Relaxed structures from a DFT study of interstitial Ti at the perfect screw dislocation in Ge (Fd-3m)

They can include metastable forms and reference structures, such as a clean host or a free molecule. Learned potentials proposed many of the starting structures, and made any amorphous part.

The defect in the dipole's cell (Ge576Ti, charge +2, net moment 0.3 μB), relaxed in r2SCAN:
577
Lattice="21.2816 -19.7002 2.0054 20.7081 19.7002 -2.014 0 0 16.0607" pbc="T T T"
Ge 30.174 10.251 -1.005
Ge 27.838 9.48 -0.778
Ge 13.867 6.898 -0.654
Ge 13.876 9.356 -0.712
Ge 25.524 6.195 -0.579
Ge 16.19 10.204 -0.576
Ge 23.173 10.289 -0.572
Ge 25.486 13.592 -0.609
Ge 18.551 6.141 -0.492
Ge 20.864 6.985 -0.486
Ge 20.856 9.447 -0.525
Ge 16.192 12.665 -0.536
Ge 23.166 12.752 -0.515
Ge 18.504 13.509 -0.466
Ge 18.581 3.682 -0.35
Ge 18.484 15.968 -0.322
Ge 20.786 16.825 -0.308
Ge 20.718 19.281 -0.05
Ge 14.183 -0.475 0.044
Ge 16.44 0.38 -0.041
Ge 40.812 0.406 0.006
Ge 27.91 -0.42 0.149
Ge 5.836 0.472 0.085
Ge 30.115 0.55 0.327
Ge 25.842 -3.667 0.444
Ge 14.11 -2.939 0.369
Ge 5.714 2.92 0.375
Ge 36.076 3.623 0.405
Ge 33.763 2.755 0.532
Ge 8.046 3.669 0.631
Ge 11.825 -6.296 0.746
Ge 11.831 -3.877 0.666
Ge 8.047 6.148 0.736
Ge 28.183 -2.878 0.826
Ge 30.488 -7.007 0.91
Ge 31.354 6.971 0.878
Ge 30.475 -9.465 0.979
Ge 10.371 9.4 1.034
Ge 31.358 9.433 0.951
Ge 9.47 -6.987 1.083
Ge 10.364 6.938 1.105
Ge 28.999 6.28 1.211
Ge 32.795 -6.182 1.263
Ge 28.997 3.859 1.294
Ge 12.704 10.181 1.254
Ge 26.676 10.291 1.28
Ge 26.673 12.76 1.345
Ge 32.827 -3.703 1.38
Ge 7.061 -2.774 1.437
Ge 12.748 2.797 1.403
Ge 15.049 6.105 1.4
Ge 24.356 7.011 1.443
Ge 17.363 9.402 1.446
Ge 24.35 9.474 1.414
Ge 15.065 3.643 1.547
Ge 22.04 6.17 1.525
Ge 17.367 6.942 1.49
Ge 19.678 10.246 1.483
Ge 19.67 12.705 1.535
Ge 15.023 13.479 1.465
Ge 21.981 13.551 1.517
Ge 4.748 -3.639 1.563
Ge 35.142 -2.939 1.623
Ge 26.713 2.934 1.576
Ge 10.747 -0.568 1.671
Ge 19.754 2.86 1.69
Ge 22.061 3.708 1.662
Ge 21.952 16.008 1.669
Ge 34.996 -0.491 1.896
Ge 17.532 -0.453 2.026
Ge 24.368 -0.39 1.982
Ge 2.291 0.44 1.989
Ge 12.964 0.369 1.959
Ge 19.833 0.405 1.971
Ge 37.311 0.376 1.996
Ge 26.616 0.482 1.965
Ge 6.971 -0.34 2.115
Ge 20.041 -16.839 2.279
Ge 22.345 -15.985 2.298
Ge 22.239 -3.701 2.287
Ge 17.592 -2.911 2.267
Ge 24.542 -2.831 2.32
Ge 22.322 -13.526 2.437
Ge 19.955 -7.001 2.437
Ge 22.271 -6.158 2.449
Ge 15.282 -3.756 2.377
Ge 37.261 2.824 2.363
Ge 4.544 3.739 2.389
Ge 17.658 -12.767 2.479
Ge 24.637 -12.69 2.514
Ge 17.649 -10.304 2.531
Ge 24.637 -10.229 2.549
Ge 19.968 -9.462 2.486
Ge 15.299 -6.213 2.522
Ge 15.338 -13.608 2.573
Ge 26.964 -6.938 2.635
Ge 10.618 -2.893 2.61
Ge 12.986 -9.498 2.737
Ge 26.956 -9.395 2.693
Ge 12.986 -7.047 2.741
Ge 32.556 3.643 2.665
Ge 9.199 3.007 2.765
Ge 32.548 6.112 2.805
Ge 29.317 -6.205 2.867
Ge 29.422 -3.749 2.869
Ge 9.1 0.598 3.047
Ge 30.122 0.6 2.955
Ge 30.175 10.267 3.016
Ge 8.297 -6.13 3.161
Ge 30.204 3.012 3.221
Ge 11.552 6.105 3.181
Ge 33.997 -7.067 3.261
Ge 8.31 -3.655 3.281
Ge 11.551 3.637 3.319
Ge 27.844 7.025 3.28
Ge 13.87 9.391 3.313
Ge 27.844 9.485 3.267
Ge 31.704 -2.904 3.421
Ge 25.521 6.211 3.45
Ge 13.873 6.926 3.37
Ge 16.193 10.211 3.441
Ge 23.169 10.284 3.436
Ge 25.483 13.581 3.393
Ge 18.542 6.134 3.519
Ge 20.858 6.979 3.521
Ge 20.853 9.44 3.485
Ge 16.187 12.67 3.483
Ge 23.164 12.744 3.494
Ge 36.303 -3.763 3.624
Ge 3.545 -2.835 3.632
Ge 16.255 2.819 3.61
Ge 25.535 3.752 3.575
Ge 18.499 13.516 3.553
Ge 38.603 -2.912 3.712
Ge 23.231 2.9 3.691
Ge 18.565 3.673 3.657
Ge 18.478 15.976 3.702
Ge 20.78 16.828 3.715
Ge 38.541 -0.454 3.949
Ge 27.984 -0.333 3.869
Ge 3.378 -0.391 3.988
Ge 20.993 -0.418 4.008
Ge 16.295 0.371 3.977
Ge 23.273 0.445 3.974
Ge 33.979 0.371 4.029
Ge 40.839 0.403 3.996
Ge 20.695 19.282 3.997
Ge 13.978 -0.49 4.092
Ge 5.635 0.459 4.066
Ge 23.522 -16.807 4.28
Ge 18.865 -16.027 4.322
Ge 18.76 -3.732 4.29
Ge 21.066 -2.874 4.26
Ge 31.768 -0.571 4.331
Ge 18.788 -6.191 4.437
Ge 25.748 -3.646 4.391
Ge 14.101 -2.938 4.378
Ge 5.712 2.922 4.393
Ge 36.073 3.645 4.434
Ge 18.835 -13.566 4.466
Ge 25.809 -13.505 4.525
Ge 21.151 -12.722 4.454
Ge 21.143 -10.26 4.496
Ge 23.462 -9.42 4.538
Ge 16.473 -7.03 4.516
Ge 23.455 -6.956 4.483
Ge 14.169 -12.787 4.628
Ge 16.48 -9.491 4.554
Ge 25.775 -6.113 4.583
Ge 11.77 -3.689 4.638
Ge 28.058 -2.767 4.562
Ge 33.756 2.8 4.578
Ge 28.13 -12.694 4.701
Ge 14.165 -10.332 4.694
Ge 28.135 -10.238 4.72
Ge 11.778 -6.167 4.747
Ge 7.991 3.856 4.688
Ge 8.003 6.275 4.769
Ge 30.489 -7.021 4.947
Ge 31.359 6.954 4.881
Ge 30.469 -9.477 4.993
Ge 31.356 9.42 4.96
Ge 9.464 -6.966 5.109
Ge 10.359 6.954 5.113
Ge 10.374 9.411 5.051
Ge 29.042 6.162 5.238
Ge 32.839 -6.314 5.257
Ge 29.043 3.685 5.342
Ge 12.699 10.201 5.3
Ge 26.659 10.32 5.294
Ge 32.869 -3.896 5.37
Ge 7.074 -2.815 5.419
Ge 15.049 6.088 5.415
Ge 24.341 9.487 5.429
Ge 26.658 12.775 5.365
Ge 12.76 2.758 5.453
Ge 22.027 6.183 5.538
Ge 17.368 6.936 5.507
Ge 24.338 7.031 5.452
Ge 17.364 9.399 5.462
Ge 19.682 10.242 5.497
Ge 19.675 12.704 5.547
Ge 15.02 13.48 5.489
Ge 21.991 13.551 5.53
Ge 4.756 -3.659 5.565
Ge 35.135 -2.943 5.635
Ge 26.709 2.932 5.583
Ge 15.076 3.621 5.568
Ge 9.068 0.55 5.69
Ge 19.74 2.866 5.697
Ge 22.044 3.725 5.666
Ge 21.964 16.012 5.682
Ge 35.193 -0.478 5.945
Ge 19.794 0.409 5.947
Ge 26.83 0.484 5.881
Ge 17.517 -0.456 5.986
Ge 6.854 -0.387 5.98
Ge 24.509 -0.383 5.976
Ge 37.449 0.376 6.019
Ge 12.848 0.325 6.126
Ge 2.287 0.437 6.059
Ge 20.049 -16.843 6.29
Ge 22.353 -15.994 6.31
Ge 22.239 -3.689 6.301
Ge 17.565 -2.911 6.261
Ge 24.551 -2.832 6.335
Ge 15.266 -3.762 6.389
Ge 37.281 2.82 6.368
Ge 4.541 3.739 6.402
Ge 22.328 -13.534 6.45
Ge 17.66 -12.756 6.498
Ge 24.643 -12.693 6.528
Ge 17.651 -10.296 6.548
Ge 19.969 -9.456 6.503
Ge 19.957 -6.995 6.455
Ge 15.296 -6.22 6.527
Ge 22.273 -6.149 6.462
Ge 15.342 -13.594 6.601
Ge 24.634 -10.234 6.561
Ge 26.955 -6.955 6.631
Ge 9.2 2.873 6.633
Ge 12.979 -9.497 6.72
Ge 26.96 -9.422 6.698
Ge 12.975 -7.037 6.703
Ge 29.28 -3.668 6.679
Ge 32.516 3.641 6.709
Ge 10.625 -3.021 6.775
Ge 32.526 6.115 6.829
Ge 29.277 -6.14 6.853
Ge 31.73 -0.622 6.959
Ge 30.174 10.256 7.025
Ge 10.721 -0.613 7.062
Ge 8.278 -6.123 7.187
Ge 11.529 6.105 7.19
Ge 27.835 7.04 7.243
Ge 33.984 -7.042 7.332
Ge 8.274 -3.655 7.331
Ge 31.627 -3.03 7.266
Ge 11.51 3.632 7.303
Ge 13.875 9.357 7.322
Ge 27.839 9.489 7.252
Ge 30.202 2.886 7.364
Ge 25.513 6.227 7.443
Ge 13.867 6.899 7.378
Ge 25.488 13.593 7.422
Ge 18.551 6.142 7.539
Ge 20.864 6.988 7.543
Ge 20.857 9.448 7.506
Ge 16.19 10.204 7.456
Ge 23.174 10.29 7.458
Ge 16.19 12.665 7.498
Ge 23.168 12.752 7.517
Ge 36.29 -3.763 7.637
Ge 3.567 -2.839 7.639
Ge 16.276 2.826 7.639
Ge 25.511 3.779 7.56
Ge 18.503 13.508 7.566
Ge 38.59 -2.911 7.738
Ge 23.213 2.911 7.685
Ge 18.58 3.683 7.678
Ge 18.48 15.967 7.713
Ge 20.783 16.823 7.725
Ge 33.854 0.322 7.893
Ge 23.242 0.453 7.901
Ge 38.531 -0.457 8.019
Ge 3.52 -0.39 8.01
Ge 20.949 -0.415 7.98
Ge 27.852 -0.376 8.001
Ge 16.44 0.38 7.989
Ge 40.812 0.404 8.041
Ge 20.719 19.279 7.983
Ge 14.184 -0.475 8.076
Ge 5.837 0.473 8.116
Ge 21.014 -2.871 8.242
Ge 23.516 -16.805 8.306
Ge 18.875 -16.022 8.333
Ge 18.722 -3.73 8.288
Ge 30.071 0.561 8.297
Ge 18.773 -6.19 8.447
Ge 25.746 -3.665 8.397
Ge 14.112 -2.939 8.399
Ge 5.714 2.921 8.406
Ge 36.075 3.623 8.434
Ge 18.842 -13.564 8.478
Ge 25.81 -13.503 8.548
Ge 21.155 -12.722 8.465
Ge 21.144 -10.263 8.508
Ge 16.459 -7.032 8.532
Ge 23.449 -6.963 8.493
Ge 14.151 -12.775 8.647
Ge 16.471 -9.493 8.57
Ge 23.46 -9.424 8.551
Ge 25.768 -6.126 8.588
Ge 28.062 -2.805 8.563
Ge 33.761 2.758 8.557
Ge 14.145 -10.307 8.707
Ge 11.833 -3.876 8.697
Ge 8.047 3.671 8.662
Ge 28.123 -12.669 8.767
Ge 28.128 -10.216 8.76
Ge 11.826 -6.295 8.777
Ge 8.046 6.15 8.768
Ge 30.466 -6.983 8.934
Ge 31.355 6.975 8.906
Ge 30.466 -9.449 8.999
Ge 31.36 9.436 8.98
Ge 9.472 -6.984 9.113
Ge 10.359 6.954 9.133
Ge 10.36 9.423 9.064
Ge 29 6.287 9.235
Ge 32.779 -6.174 9.286
Ge 28.991 3.869 9.309
Ge 12.698 10.19 9.283
Ge 26.678 10.293 9.312
Ge 32.777 -3.694 9.408
Ge 12.75 2.796 9.435
Ge 15.05 6.105 9.432
Ge 24.35 9.479 9.449
Ge 26.675 12.762 9.377
Ge 7.064 -2.773 9.469
Ge 17.369 6.942 9.522
Ge 24.354 7.019 9.475
Ge 17.363 9.402 9.478
Ge 19.679 10.245 9.515
Ge 15.013 13.482 9.494
Ge 21.982 13.548 9.549
Ge 4.751 -3.639 9.595
Ge 35.109 -2.94 9.645
Ge 26.686 2.99 9.559
Ge 15.068 3.643 9.579
Ge 22.039 6.179 9.557
Ge 19.67 12.704 9.566
Ge 10.75 -0.567 9.704
Ge 19.754 2.864 9.72
Ge 22.058 3.718 9.686
Ge 21.953 16.006 9.7
Ge 26.551 0.552 9.819
Ge 34.979 -0.491 9.929
Ge 24.329 -0.372 9.959
Ge 2.291 0.44 10.02
Ge 12.967 0.369 9.992
Ge 19.831 0.409 9.995
Ge 37.299 0.373 10.029
Ge 17.532 -0.452 10.058
Ge 6.972 -0.339 10.146
Ge 20.04 -16.84 10.311
Ge 22.345 -15.986 10.33
Ge 22.162 -3.707 10.276
Ge 17.591 -2.91 10.298
Ge 24.431 -2.824 10.252
Ge 15.283 -3.756 10.41
Ge 37.255 2.821 10.393
Ge 4.544 3.741 10.42
Ge 22.321 -13.527 10.467
Ge 17.656 -12.769 10.509
Ge 24.635 -12.689 10.543
Ge 19.962 -9.468 10.514
Ge 19.945 -7.007 10.463
Ge 22.256 -6.163 10.467
Ge 15.336 -13.609 10.602
Ge 17.645 -10.307 10.56
Ge 24.634 -10.229 10.575
Ge 26.953 -6.933 10.642
Ge 15.3 -6.214 10.553
Ge 29.38 -3.693 10.629
Ge 10.623 -2.892 10.643
Ge 26.952 -9.39 10.72
Ge 32.551 3.64 10.688
Ge 12.987 -9.497 10.767
Ge 12.987 -7.046 10.771
Ge 9.199 3.007 10.795
Ge 32.546 6.11 10.832
Ge 29.291 -6.153 10.885
Ge 30.101 0.585 10.925
Ge 30.177 10.267 11.046
Ge 9.101 0.598 11.078
Ge 8.299 -6.128 11.192
Ge 30.199 2.994 11.223
Ge 11.549 6.111 11.207
Ge 33.982 -7.056 11.291
Ge 8.313 -3.654 11.314
Ge 11.551 3.641 11.346
Ge 27.849 7.023 11.309
Ge 13.866 9.395 11.341
Ge 27.846 9.484 11.299
Ge 13.872 6.929 11.399
Ge 25.484 13.58 11.424
Ge 31.633 -2.902 11.458
Ge 25.524 6.216 11.483
Ge 20.854 9.44 11.519
Ge 16.19 10.213 11.47
Ge 23.171 10.281 11.472
Ge 16.183 12.672 11.51
Ge 23.165 12.742 11.528
Ge 16.258 2.818 11.643
Ge 25.536 3.755 11.592
Ge 18.544 6.133 11.552
Ge 20.859 6.979 11.556
Ge 18.496 13.516 11.581
Ge 36.276 -3.76 11.652
Ge 38.585 -2.913 11.74
Ge 3.546 -2.835 11.662
Ge 27.884 -0.277 11.687
Ge 23.231 2.915 11.718
Ge 18.569 3.672 11.69
Ge 18.473 15.977 11.726
Ge 20.777 16.828 11.742
Ge 38.535 -0.454 11.978
Ge 3.379 -0.391 12.018
Ge 20.993 -0.415 12.037
Ge 16.302 0.371 12.012
Ge 40.835 0.402 12.026
Ge 23.271 0.459 11.968
Ge 20.695 19.282 12.025
Ge 27.875 -2.71 12.149
Ge 13.983 -0.491 12.126
Ge 33.946 0.365 12.06
Ge 5.636 0.46 12.096
Ge 23.522 -16.807 12.311
Ge 18.758 -3.733 12.328
Ge 25.609 -3.682 12.257
Ge 21.065 -2.872 12.283
Ge 18.86 -16.031 12.353
Ge 14.108 -2.939 12.414
Ge 31.723 -0.572 12.361
Ge 5.712 2.922 12.423
Ge 18.832 -13.57 12.497
Ge 21.147 -12.727 12.485
Ge 21.136 -10.266 12.524
Ge 16.473 -7.031 12.548
Ge 23.442 -6.97 12.502
Ge 18.789 -6.193 12.467
Ge 36.065 3.642 12.463
Ge 25.809 -13.502 12.555
Ge 16.48 -9.492 12.585
Ge 23.455 -9.431 12.566
Ge 25.758 -6.13 12.595
Ge 33.745 2.797 12.605
Ge 14.167 -12.789 12.658
Ge 28.13 -12.688 12.731
Ge 14.164 -10.332 12.725
Ge 28.135 -10.23 12.746
Ge 11.775 -3.688 12.673
Ge 7.99 3.859 12.717
Ge 11.781 -6.167 12.778
Ge 8.002 6.278 12.798
Ge 31.363 6.95 12.911
Ge 30.459 -9.441 13.024
Ge 30.463 -6.975 12.985
Ge 31.356 9.418 12.99
Ge 9.465 -6.966 13.14
Ge 10.358 6.96 13.14
Ge 10.371 9.419 13.075
Ge 32.825 -6.303 13.29
Ge 29.046 6.153 13.267
Ge 12.698 10.203 13.329
Ge 26.66 10.316 13.326
Ge 32.828 -3.886 13.411
Ge 7.074 -2.815 13.449
Ge 29.076 3.668 13.365
Ge 15.048 6.089 13.443
Ge 26.657 12.773 13.396
Ge 12.759 2.759 13.481
Ge 17.367 6.936 13.537
Ge 24.345 7.018 13.494
Ge 17.363 9.399 13.49
Ge 24.343 9.478 13.465
Ge 19.681 10.243 13.527
Ge 15.02 13.482 13.517
Ge 4.756 -3.66 13.596
Ge 26.732 2.96 13.612
Ge 15.075 3.621 13.597
Ge 22.031 6.178 13.573
Ge 19.674 12.705 13.576
Ge 21.989 13.552 13.56
Ge 35.108 -2.943 13.667
Ge 9.068 0.551 13.719
Ge 19.746 2.863 13.732
Ge 22.052 3.718 13.704
Ge 21.962 16.013 13.709
Ge 26.845 0.504 13.83
Ge 17.528 -0.456 14.023
Ge 35.18 -0.478 13.97
Ge 6.853 -0.388 14.01
Ge 24.487 -0.357 13.992
Ge 19.811 0.407 13.989
Ge 37.439 0.375 14.045
Ge 2.286 0.437 14.088
Ge 12.847 0.324 14.155
Ge 20.047 -16.844 14.321
Ge 22.352 -15.994 14.34
Ge 22.217 -3.715 14.341
Ge 17.58 -2.911 14.306
Ge 24.535 -2.844 14.313
Ge 15.276 -3.762 14.427
Ti 27.099 -2.093 14.393
Ge 37.278 2.82 14.397
Ge 4.54 3.74 14.432
Ge 22.329 -13.533 14.481
Ge 17.659 -12.758 14.529
Ge 19.971 -9.458 14.534
Ge 19.957 -6.997 14.488
Ge 22.286 -6.174 14.498
Ge 15.339 -13.597 14.631
Ge 24.643 -12.691 14.559
Ge 17.651 -10.296 14.579
Ge 24.636 -10.231 14.591
Ge 15.299 -6.22 14.56
Ge 26.961 -9.413 14.724
Ge 12.976 -7.037 14.735
Ge 26.968 -6.942 14.656
Ge 9.199 2.873 14.662
Ge 32.516 3.634 14.743
Ge 12.98 -9.498 14.751
Ge 29.302 -3.669 14.832
Ge 10.624 -3.022 14.805
Ge 29.285 -6.121 14.937
Ge 32.525 6.111 14.861
Ge 31.732 -0.642 15.007
Ge 10.719 -0.613 15.09
Ge 8.278 -6.125 15.218
Ge 11.529 6.102 15.215
Ge 11.509 3.631 15.33
Ge 27.839 7.027 15.275
Ge 33.984 -7.04 15.357
Ge 8.273 -3.656 15.362
Ge 31.629 -3.045 15.355
Ge 30.204 2.872 15.412
Ge 25.532 3.732 15.627
Ge 36.292 -3.76 15.66
Ge 3.565 -2.839 15.667
Ge 16.276 2.826 15.669
Ge 23.223 2.894 15.724
Ge 38.591 -2.909 15.764
Ge 33.856 0.319 15.927
Ge 38.531 -0.455 16.043
Ge 3.519 -0.391 16.04
Ge 20.973 -0.418 16.025
Ge 23.277 0.434 15.974
Ge 23.515 -16.805 16.336
Ge 18.751 -3.728 16.332
Ge 21.06 -2.87 16.315
Ge 18.873 -16.021 16.362
Ge 18.843 -13.562 16.508
Ge 21.158 -12.719 16.495
Ge 21.15 -10.258 16.541
Ge 23.467 -6.955 16.537
Ge 18.781 -6.189 16.483
Ge 25.811 -13.502 16.578
Ge 16.473 -9.492 16.601
Ge 23.47 -9.419 16.584
Ge 16.464 -7.031 16.565
Ge 25.8 -6.135 16.627
Ge 14.15 -12.778 16.678
Ge 14.146 -10.308 16.739
Ge 28.123 -12.667 16.795
Ge 28.131 -10.213 16.789
